r2SCAN+U run on F4 Hg1 Mn1 in No. 109 finished: V/N = 15 Å^3/atom
r²SCAN run on In1 N5 Ti3 in No. 6 finished: E_form = -1.3 eV per atom
r2SCAN+U run on Hf2 Ni1 O6 in No. 19 finished: calculated density = 8.52 g/cm³, energy relative to competing phases = 123 meV/atom
r²SCAN run on (210) Re1 Si1 Zr1 surface in No. 62 finished: specific surface energy = 1.9 J/m^2
a learned potential, quasi-harmonic to first order, on a structure that the potential relaxed and DFT didn't run on O1 Zr4 in No. 64 finished: direction-averaged linear CTE at room temperature (MLIP) = 6.9 ppm/°C, MLIP-predicted mean CLTE, 300 K to 1000 K = 7.4 ppm/°C, average Grüneisen parameter at room temperature from a machine-learning potential = 1.33, constant-volume temperature derivative of pressure at room temperature from a machine-learned force field = 2.63 MPa/K, a-axis CTE at room temperature (MLIP) = 4.8 ppm/°C, α_b (300 K, MLIP) = 7.0 ppm/°C
r²SCAN run on Co3 Fe1 in No. 71 finished: bulk modulus B_0 = 202 GPa
r²SCAN run on Nb6BiSb in Pm-3, (210) surface finished: work function Φ = 4.0 eV
r²SCAN run on Ca1 O4 Rh2 in No. 62 finished: calculated density = 6.74 g/cm³, energy of cohesion = 5.12 eV per atom